Calculated properties

* B2FeNi (space group Pmc2_1, #26): SCAN DOS within ~0.4 eV of EF 0.334 states/eV per atom
* SbScTe3, freestanding sheet, bilayer, one layer rotated by 180°, Te directly above Sb: HSE (remark: doubtful: the step to a band edge, which was taken from another method's bands, may not hold here) EA 3.3 eV
* hafnium germanate (space group Cmmm, #65): GGA-PBEsol mass per unit volume 7.983 g/cm^3, mean NN distance 1.937 Å, unit-cell edge length a 6.500 Å, cell parameter along the b axis 6.627 Å, c-axis lattice parameter 3.043 Å, average distance from Ge to its 6 nearest neighbors 1.933 Å
* gallium selenide, freestanding sheet, double layer, 180° relative rotation, Se facing a hollow of the other layer: PBE+D3(BJ) ionization potential 5.4 eV